Relaxed structures from a DFT study of an Al vacancy near the interface of pseudomorphic Al0.5Ga0.5N on GaN(0001)

They can include metastable forms and reference structures, such as a clean host or a free molecule. Learned potentials proposed many of the starting structures, and made any amorphous part.

A periodic cell (Al79Ga240N320, charge +3), relaxed in HSE06:
639
Lattice="12.7344 11.0283 0 -12.7344 11.0283 0 0 0 25.6158" pbc="T T T"
N 6.537 6.859 0.24
N 0.012 1.841 0.719
N 4.781 4.535 0.717
N -4.77 4.596 0.674
N -1.576 4.602 0.717
N 1.604 4.591 0.674
N -6.364 7.347 0.674
N -3.172 7.348 0.717
N 0.018 7.347 0.665
N 3.211 7.36 0.685
N -11.138 10.106 0.72
N -7.959 10.099 0.675
N -4.768 10.096 0.719
N -1.583 10.094 0.672
N 1.604 10.108 0.712
N 4.76 10.13 0.669
N 7.995 10.129 0.714
N 11.146 10.114 0.682
N -6.359 12.842 0.72
N -3.171 12.831 0.675
N -9.55 12.852 0.669
N 0.003 12.863 0.721
N 3.166 12.882 0.674
N 6.375 12.87 0.716
N 9.572 12.883 0.675
N -4.733 15.535 0.702
N -1.58 15.617 0.733
N 1.589 15.628 0.677
N 4.779 15.626 0.719
N 0.013 18.382 0.678
N 3.191 18.38 0.719
N -3.126 18.393 0.755
Ga -3.18 3.69 1.335
Ga -4.777 6.43 1.333
Ga -1.586 6.435 1.35
Ga 4.757 6.375 1.257
Ga -9.544 9.185 1.349
Ga -6.369 9.176 1.336
Ga -3.172 9.183 1.349
Ga -0.001 9.185 1.336
Ga -7.964 11.919 1.343
Ga -1.581 11.922 1.34
Ga 4.752 12.014 1.332
Ga 7.995 12.008 1.343
Ga 11.149 11.951 1.338
Ga 3.178 14.721 1.336
Ga 6.377 14.72 1.343
Ga -4.602 17.355 1.345
Ga 1.601 17.461 1.338
Ga 4.786 17.465 1.346
Ga 0.002 20.216 1.339
Ga 3.143 3.63 1.365
Ga -0.002 3.672 1.351
Ga 1.568 6.406 1.353
Ga 3.195 9.229 1.371
Ga 9.581 9.21 1.374
Ga 6.374 9.535 1.405
Ga -11.143 11.934 1.353
Ga -4.754 11.921 1.357
Ga 1.595 11.959 1.353
Ga -3.13 14.639 1.363
Ga -6.321 14.65 1.392
Ga 0.022 14.701 1.355
Ga -1.53 17.452 1.37
N 4.813 6.44 3.195
N -3.176 3.679 3.291
N 0.013 3.679 3.298
N 3.191 3.675 3.297
N -4.769 6.433 3.29
N -1.575 6.435 3.298
N 1.611 6.431 3.286
N -9.544 9.19 3.301
N -6.363 9.188 3.292
N -3.173 9.188 3.3
N 0.009 9.185 3.288
N 3.195 9.189 3.297
N 6.374 9.194 3.268
N 9.562 9.193 3.313
N -11.133 11.949 3.301
N -7.955 11.944 3.294
N -4.766 11.943 3.304
N -1.584 11.938 3.295
N 1.602 11.943 3.301
N 4.779 11.947 3.286
N 11.149 11.949 3.294
N 7.968 11.951 3.295
N -6.354 14.696 3.312
N -3.17 14.691 3.307
N 0.011 14.7 3.305
N 3.187 14.704 3.293
N 6.376 14.706 3.296
N -4.765 17.453 3.259
N -1.578 17.456 3.313
N 1.596 17.46 3.295
N 4.783 17.462 3.299
N 0.004 20.217 3.296
Ga 0.007 1.838 3.939
Ga -4.769 4.598 3.936
Ga -1.586 4.596 3.937
Ga 1.596 4.591 3.948
Ga 4.787 4.593 3.922
Ga -6.36 7.35 3.937
Ga -3.178 7.349 3.935
Ga 3.203 7.349 3.917
Ga 6.386 7.346 3.91
Ga 0.008 7.353 3.942
Ga -11.135 10.106 3.938
Ga -7.953 10.101 3.941
Ga -4.77 10.099 3.938
Ga -1.585 10.103 3.941
Ga 1.589 10.11 3.942
Ga 11.162 10.116 3.947
Ga -6.361 12.845 3.95
Ga -9.543 12.856 3.949
Ga 0.005 12.862 3.941
Ga 3.186 12.874 3.942
Ga 6.374 12.875 3.936
Ga 9.564 12.875 3.941
Ga -4.756 15.607 3.948
Ga -1.576 15.616 3.95
Ga 1.601 15.625 3.942
Ga 4.781 15.625 3.934
Ga -3.162 18.383 3.942
Ga 0.016 18.382 3.948
Ga 3.191 18.378 3.936
Ga 4.765 10.125 3.954
Ga 7.991 10.125 3.953
Ga -3.172 12.851 3.952
N 0.006 1.839 5.891
N -4.77 4.594 5.889
N -1.584 4.595 5.889
N 1.6 4.596 5.891
N 4.783 4.604 5.869
N 3.201 7.347 5.865
N -6.361 7.351 5.89
N -3.176 7.35 5.888
N 0.013 7.35 5.889
N 6.374 7.353 5.855
N -11.138 10.111 5.891
N -7.954 10.11 5.893
N -4.77 10.107 5.891
N -1.584 10.106 5.892
N 1.6 10.105 5.889
N 4.783 10.107 5.888
N 7.962 10.108 5.89
N 11.148 10.11 5.896
N -9.543 12.868 5.895
N -6.363 12.865 5.896
N -3.178 12.863 5.899
N 0.005 12.863 5.893
N 3.189 12.864 5.891
N 6.372 12.865 5.887
N 9.556 12.866 5.891
N -4.769 15.625 5.889
N -1.587 15.621 5.898
N 1.596 15.622 5.894
N 4.78 15.622 5.888
N -3.181 18.378 5.887
N 0.005 18.381 5.897
N 3.188 18.38 5.89
Ga -3.179 3.678 6.529
Ga 0.004 3.676 6.533
Ga 3.192 3.678 6.529
Ga -4.77 6.433 6.528
Ga -1.586 6.432 6.53
Ga 1.603 6.433 6.527
Ga 4.786 6.434 6.528
Ga -9.547 9.188 6.531
Ga -6.362 9.187 6.531
Ga -3.179 9.187 6.531
Ga 0.006 9.188 6.533
Ga 3.188 9.185 6.529
Ga 6.374 9.188 6.529
Ga 9.559 9.189 6.534
Ga -11.138 11.947 6.534
Ga -7.954 11.943 6.537
Ga -4.77 11.942 6.537
Ga -1.585 11.943 6.535
Ga 1.597 11.946 6.533
Ga 11.148 11.949 6.533
Ga 4.781 11.952 6.533
Ga 7.963 11.952 6.533
Ga -6.363 14.703 6.529
Ga -3.175 14.701 6.537
Ga 0.008 14.701 6.535
Ga 3.189 14.706 6.53
Ga 6.371 14.707 6.528
Ga -4.77 17.462 6.53
Ga -1.585 17.459 6.535
Ga 1.598 17.461 6.533
Ga 4.78 17.461 6.528
Ga 0.007 20.219 6.535
N -3.18 3.676 8.481
N 0.006 3.677 8.487
N 3.191 3.679 8.481
N -4.772 6.433 8.481
N -1.586 6.433 8.484
N 1.601 6.435 8.479
N 4.781 6.434 8.479
N -9.549 9.19 8.486
N -6.365 9.19 8.483
N -3.181 9.19 8.485
N 0.005 9.189 8.484
N 3.188 9.186 8.481
N 6.37 9.186 8.478
N 9.552 9.189 8.486
N -11.139 11.949 8.488
N -7.956 11.948 8.487
N -4.774 11.947 8.49
N -1.589 11.946 8.486
N 1.595 11.944 8.486
N 4.778 11.944 8.483
N 7.961 11.945 8.485
N 11.146 11.948 8.484
N -6.366 14.707 8.483
N -3.184 14.705 8.487
N 0.002 14.703 8.489
N 3.186 14.703 8.483
N 6.369 14.703 8.483
N -4.776 17.463 8.479
N -1.592 17.461 8.488
N 1.593 17.461 8.485
N 4.777 17.461 8.484
N 0.002 20.219 8.486
Ga 0.002 1.838 9.124
Ga -4.772 4.596 9.117
Ga -1.59 4.595 9.121
Ga 1.598 4.597 9.121
Ga 4.778 4.596 9.127
Ga -6.364 7.352 9.118
Ga -3.182 7.351 9.12
Ga 0.006 7.351 9.12
Ga 3.188 7.351 9.126
Ga 6.371 7.352 9.126
Ga -11.141 10.109 9.124
Ga -7.956 10.108 9.121
Ga -4.775 10.107 9.123
Ga -1.589 10.109 9.12
Ga 1.594 10.107 9.123
Ga 4.779 10.108 9.121
Ga 7.96 10.108 9.123
Ga 11.146 10.11 9.121
Ga -9.547 12.868 9.122
Ga -6.366 12.866 9.125
Ga -3.181 12.866 9.123
Ga 0.001 12.865 9.124
Ga 3.187 12.867 9.12
Ga 6.368 12.867 9.122
Ga 9.555 12.868 9.119
Ga -4.774 15.624 9.124
Ga -1.591 15.622 9.125
Ga 1.595 15.624 9.121
Ga 4.776 15.623 9.12
Ga -3.184 18.379 9.125
Ga 0.003 18.381 9.121
Ga 3.185 18.379 9.122
N -0.003 1.837 11.081
N -4.774 4.596 11.071
N -1.594 4.594 11.078
N 1.596 4.598 11.078
N 4.773 4.597 11.085
N 3.184 7.349 11.084
N -6.366 7.354 11.072
N -3.186 7.351 11.078
N 0.005 7.352 11.075
N 6.367 7.352 11.08
N -11.146 10.108 11.081
N -7.958 10.111 11.075
N -4.779 10.109 11.081
N -1.59 10.111 11.075
N 1.592 10.106 11.081
N 4.778 10.108 11.077
N 7.954 10.106 11.081
N 11.143 10.11 11.075
N -9.549 12.871 11.078
N -6.37 12.869 11.084
N -3.183 12.869 11.077
N -0.003 12.865 11.081
N 3.185 12.867 11.073
N 6.364 12.865 11.078
N 9.552 12.867 11.073
N -4.776 15.627 11.08
N -1.596 15.622 11.082
N 1.592 15.625 11.075
N 4.772 15.622 11.077
N -3.19 18.378 11.083
N 0 18.382 11.075
N 3.18 18.379 11.079
Ga -3.188 3.675 11.715
Ga 0.001 3.677 11.705
Ga 3.183 3.676 11.724
Ga -4.779 6.432 11.714
Ga -1.591 6.434 11.704
Ga 1.591 6.433 11.722
Ga 4.777 6.434 11.718
Ga -9.55 9.191 11.707
Ga -6.371 9.188 11.716
Ga -3.183 9.191 11.705
Ga -0.003 9.189 11.715
Ga 3.185 9.19 11.712
Ga 6.365 9.188 11.725
Ga 9.552 9.192 11.707
Ga -11.142 11.948 11.707
Ga -7.962 11.945 11.718
Ga -4.774 11.948 11.707
Ga -1.595 11.946 11.718
Ga 1.593 11.95 11.705
Ga 4.772 11.947 11.715
Ga 7.96 11.949 11.705
Ga 11.139 11.946 11.717
Ga -6.367 14.707 11.715
Ga -3.186 14.704 11.72
Ga 0.001 14.706 11.707
Ga 3.18 14.704 11.716
Ga 6.368 14.707 11.704
Ga -4.78 17.461 11.727
Ga -1.591 17.463 11.708
Ga 1.588 17.461 11.718
Ga 4.776 17.463 11.705
Ga -0.004 20.217 11.719
N -3.217 3.659 13.682
N 0.028 3.694 13.661
N 3.155 3.662 13.698
N -4.809 6.416 13.681
N 1.562 6.419 13.696
N -1.564 6.451 13.659
N 4.803 6.451 13.679
N -9.524 9.208 13.661
N -6.401 9.173 13.684
N -3.157 9.209 13.66
N -0.035 9.175 13.683
N 3.211 9.205 13.671
N 6.334 9.17 13.696
N 9.579 9.208 13.661
N -7.992 11.93 13.687
N -1.626 11.932 13.686
N 4.742 11.932 13.682
N 11.109 11.93 13.684
N -11.115 11.965 13.662
N -4.748 11.967 13.663
N 1.618 11.967 13.659
N 7.987 11.966 13.659
N -6.343 14.726 13.676
N -3.218 14.689 13.688
N 0.025 14.725 13.663
N 3.149 14.689 13.683
N 6.394 14.723 13.657
N -4.813 17.447 13.699
N 1.556 17.446 13.685
N -1.566 17.48 13.663
N 4.802 17.48 13.659
N -0.035 20.201 13.686
Ga -0.002 1.838 14.275
Al -4.781 4.596 14.26
Ga -1.595 4.597 14.272
Al 1.584 4.593 14.261
Ga 4.775 4.601 14.295
Al -6.373 7.351 14.261
Ga -3.187 7.354 14.272
Al -0.009 7.355 14.259
Ga 3.186 7.353 14.291
Al 6.36 7.352 14.284
Ga -11.144 10.109 14.276
Al -7.964 10.106 14.262
Ga -4.777 10.11 14.274
Al -1.599 10.111 14.261
Ga 1.587 10.115 14.271
Al 4.771 10.114 14.261
Ga 7.963 10.114 14.275
Al 11.138 10.109 14.265
Al -9.555 12.861 14.262
Ga -6.368 12.864 14.277
Al -3.188 12.868 14.265
Ga -0.002 12.871 14.275
Al 3.179 12.87 14.26
Ga 6.367 12.871 14.272
Al 9.547 12.867 14.261
Al -4.778 15.623 14.268
Ga -1.593 15.627 14.28
Al 1.587 15.625 14.263
Ga 4.774 15.626 14.274
Ga -3.182 18.385 14.278
Al -0.005 18.38 14.266
Ga 3.182 18.381 14.276
N 0.022 1.853 16.236
N -4.813 4.578 16.157
N -1.569 4.613 16.234
N 1.55 4.574 16.163
N -6.406 7.334 16.158
N -0.043 7.337 16.159
N 6.321 7.331 16.202
N -3.163 7.37 16.233
N -11.121 10.123 16.237
N -7.998 10.089 16.161
N -4.753 10.126 16.235
N -1.631 10.094 16.16
N 1.61 10.132 16.232
N 4.737 10.099 16.159
N 7.988 10.13 16.236
N 11.103 10.09 16.165
N -9.589 12.843 16.163
N 9.515 12.85 16.159
N -6.344 12.881 16.241
N -3.222 12.851 16.166
N 0.021 12.888 16.236
N 3.144 12.853 16.158
N 6.392 12.887 16.232
N -4.81 15.606 16.169
N -1.572 15.645 16.244
N 1.552 15.608 16.162
N 4.798 15.642 16.233
N -3.16 18.4 16.24
N -0.042 18.362 16.166
N 3.205 18.397 16.236
N 4.799 4.62 16.282
N 3.212 7.367 16.276
Ga -3.201 3.673 16.796
Al -0.01 3.674 16.792
Ga 3.156 3.659 16.785
Ga -4.793 6.428 16.796
Al -1.6 6.436 16.79
Ga 1.559 6.424 16.782
Al 4.775 6.44 16.843
Al -9.553 9.19 16.795
Ga -6.382 9.182 16.797
Al -3.185 9.193 16.791
Ga -0.018 9.191 16.793
Al 3.18 9.214 16.781
Ga 6.356 9.208 16.789
Al 9.552 9.194 16.803
Al -11.148 11.943 16.794
Ga -7.973 11.935 16.797
Al -4.773 11.946 16.794
Ga -1.605 11.945 16.797
Ga 11.125 11.941 16.799
Al 1.59 11.96 16.79
Ga 4.761 11.956 16.795
Al 7.96 11.958 16.793
Al -6.354 14.699 16.793
Ga -3.194 14.699 16.807
Al -0.001 14.713 16.796
Ga 3.169 14.706 16.797
Al 6.366 14.711 16.794
Ga -4.775 17.454 16.797
Al -1.593 17.468 16.805
Ga 1.576 17.459 16.802
Al 4.773 17.465 16.794
Ga -0.017 20.212 16.803
N 0.023 3.692 18.692
N -1.573 6.452 18.689
N -9.526 9.209 18.693
N -3.156 9.209 18.69
N 3.202 9.239 18.68
N 6.334 9.202 18.749
N 9.576 9.204 18.705
N -11.122 11.959 18.693
N -4.743 11.961 18.694
N 1.616 11.981 18.689
N 7.987 11.978 18.689
N -6.32 14.71 18.701
N 0.023 14.732 18.695
N 6.394 14.729 18.69
N -1.573 17.486 18.71
N 4.8 17.483 18.691
N 3.129 3.64 18.759
N -3.222 3.661 18.759
N -4.817 6.416 18.758
N 1.528 6.41 18.754
N 4.798 6.456 18.847
N -6.406 9.171 18.76
N -0.04 9.176 18.76
N -7.997 11.926 18.764
N -1.63 11.933 18.762
N 4.736 11.943 18.755
N 11.101 11.927 18.763
N -3.225 14.69 18.778
N 3.143 14.695 18.759
N -4.801 17.443 18.767
N 1.547 17.448 18.766
N -0.043 20.198 18.767
Ga -0.005 1.836 19.323
Ga 4.775 4.504 19.264
Al -4.79 4.594 19.323
Ga -1.598 4.599 19.321
Al 1.564 4.584 19.316
Al -6.382 7.347 19.323
Ga -3.192 7.356 19.321
Al -0.039 7.356 19.317
Ga 3.094 7.414 19.256
Al 6.43 7.412 19.289
Ga -11.145 10.104 19.325
Al -7.972 10.096 19.323
Ga -4.773 10.104 19.322
Al -1.609 10.11 19.32
Ga 1.576 10.141 19.318
Al 4.766 10.13 19.32
Ga 7.971 10.138 19.335
Al 11.128 10.106 19.332
Al -9.572 12.837 19.321
Ga -6.357 12.844 19.323
Al -3.194 12.862 19.325
Ga -0.002 12.882 19.322
Al 3.172 12.877 19.323
Ga 6.37 12.88 19.327
Al 9.538 12.869 19.325
Al -4.778 15.628 19.343
Ga -1.588 15.632 19.332
Al 1.579 15.626 19.326
Ga 4.777 15.632 19.325
Al -0.015 18.379 19.335
Ga 3.183 18.383 19.326
Ga -3.179 18.389 19.353
N -4.815 4.577 21.219
N 1.553 4.576 21.22
Al 4.762 6.445 21.193
N -6.411 7.331 21.219
N -0.046 7.336 21.218
N 6.338 7.372 21.205
N -8.002 10.084 21.221
N -1.635 10.091 21.218
N 4.719 10.104 21.202
N 11.094 10.084 21.23
N -9.593 12.84 21.222
N -3.228 12.849 21.224
N 3.138 12.859 21.217
N 9.514 12.854 21.219
N 1.544 15.609 21.222
N -0.062 18.359 21.234
N 0.024 1.855 21.29
N -1.563 4.614 21.287
N 4.798 4.598 21.287
N -3.161 7.369 21.286
N 3.18 7.386 21.274
N -11.123 10.121 21.292
N -4.751 10.122 21.288
N 1.608 10.138 21.287
N 7.991 10.14 21.284
N -6.342 12.878 21.294
N 0.018 12.893 21.289
N 6.39 12.889 21.291
N -4.827 15.625 21.262
N -1.575 15.646 21.302
N 4.798 15.645 21.289
N 3.201 18.397 21.291
N -3.206 18.385 21.35
Ga 3.153 3.656 21.825
Al -1.604 6.434 21.847
Ga 1.557 6.425 21.822
Ga -0.021 9.193 21.843
Al 3.184 9.224 21.826
Al -11.155 11.938 21.85
Ga -7.976 11.925 21.846
Al -4.769 11.937 21.849
Ga -1.603 11.942 21.849
Al 1.589 11.97 21.845
Al -6.361 14.69 21.841
Ga -3.202 3.674 21.852
Al -0.01 3.673 21.852
Ga -4.796 6.427 21.852
Al -9.557 9.186 21.856
Ga -6.383 9.177 21.852
Al -3.185 9.188 21.852
Ga 6.342 9.235 21.917
Al 9.535 9.204 21.87
Ga 11.12 11.942 21.853
Ga 4.756 11.958 21.857
Al 7.96 11.962 21.863
Ga -3.19 14.695 21.851
Al -0.001 14.715 21.858
Ga 3.166 14.711 21.853
Al 6.365 14.713 21.856
Ga -4.859 17.475 21.892
Al -1.61 17.464 21.875
Ga 1.569 17.459 21.855
Al 4.771 17.465 21.856
Ga -0.024 20.212 21.86
N -1.567 6.45 23.746
N 3.207 9.251 23.735
N -11.125 11.953 23.748
N 1.614 11.996 23.747
N 3.142 3.639 23.802
N -3.21 3.673 23.815
N 0.044 3.701 23.752
N -4.814 6.416 23.814
N 1.549 6.412 23.8
N -9.526 9.207 23.754
N -6.403 9.167 23.815
N -3.144 9.202 23.751
N -0.031 9.171 23.813
N 9.571 9.217 23.773
N 6.321 9.369 23.779
N -8 11.914 23.815
N -4.725 11.945 23.75
N -1.619 11.92 23.812
N 11.108 11.934 23.817
N 4.708 11.98 23.819
N 8.014 12.014 23.757
N -6.316 14.674 23.752
N -3.21 14.668 23.818
N 0.025 14.735 23.758
N 3.136 14.71 23.814
N 6.399 14.737 23.754
N 1.54 17.449 23.817
N -1.599 17.482 23.777
N 4.803 17.487 23.753
N -0.05 20.197 23.823
N -4.928 17.42 23.996
Ga 7.925 10.137 24.348
Ga -0.003 1.838 24.382
Al -4.78 4.597 24.389
Ga -1.59 4.599 24.381
Al 1.577 4.583 24.402
Al -6.377 7.345 24.391
Ga -3.193 7.349 24.381
Al -0.062 7.358 24.387
Ga -11.149 10.093 24.385
Al -7.97 10.081 24.393
Ga -4.766 10.082 24.384
Al -1.601 10.104 24.39
Al 11.134 10.12 24.397
Ga 1.555 10.181 24.378
Al 4.804 10.153 24.362
Al -9.584 12.796 24.393
Ga -6.341 12.764 24.391
Al -3.171 12.834 24.395
Ga -0.007 12.886 24.385
Al 3.167 12.901 24.386
Ga 6.371 12.88 24.366
Al 9.554 12.885 24.387
Al -4.754 15.49 24.447
Ga -1.582 15.626 24.4
Al 1.582 15.635 24.393
Ga 4.778 15.633 24.38
Ga -3.153 18.441 24.446
Al -0.011 18.382 24.396
Ga 3.181 18.379 24.383
Ga 4.796 4.205 24.487
Ga 2.87 7.575 24.464
N 6.577 6.659 24.617
